Calculated properties

HfBaTe3 in #62
functional: r2SCAN+rVV10
average volume per atom: 33.3 Å3/atom

CrCdCs2Cl6 in #139
functional: r2SCAN+U+rVV10
average volume per atom: 27.4 Å3/atom